DFT results

Compound  Space group  System  Theory  Result
YF3  P63/mmc  -  HSE06  calculated smallest direct gap 9.879 eV; hole mass (harmonic mean over directions) 2.288 m_e
PbBF5  Pmn21  -  HSE06  calculated smallest direct gap 7.169 eV; median energy of the optical transitions 11.20 eV
Zn4GaAlO7  P63/mmc  on the lattice of Zn4InAlO7  r2SCAN  calculated smallest direct gap 1.595 eV
BeCd3S2Se2  R3m  -  TPSSh  calculated smallest direct gap 1.754 eV
Ca2PI  P3m1  -  LDA  calculated smallest direct gap 2.084 eV
Be3Hg2Zn3S8  P3m1  -  HSE06  calculated smallest direct gap 2.156 eV
InAl5P2Sb4  Cm  -  PBEsol  calculated smallest direct gap 0.306 eV
ordered Rb1.5K0.5ZnPb  Pm  -  PBEsol  calculated smallest direct gap 0.371 eV
CaPbTl2Se2Cl2  R3m  -  HSE06  calculated smallest direct gap 2.018 eV
BaPd2Te4  P21/m  -  N12-SX  calculated smallest direct gap 0.983 eV
C7BrF4N  Pna21  at 2 GPa  HSE06+D3  calculated smallest direct gap 4.158 eV; hole mass (harmonic mean over directions) 2.374 m_e
B2PAs  I-42d  -  TASK  calculated smallest direct gap 1.700 eV